DFT results

MgNiIn (I4mm, No. 107) by rMS-RPBEl -> D(E) averaged from about 0.2 eV below to about 0.2 eV above EF 0.406 states/eV per atom, average Fermi velocity 6.309 10⁵ m/s